| crystal | space group | method | remark | mixing energy relative to La₃YO₆ and Lu₃YO₆ in the Pm structure [meV per atom] |
|---|---|---|---|---|
| La₂LuO₆Y | Pm | HSE06 hybrid DFT | doubtful: it includes the strain energy of another functional's geometry | 10.71 |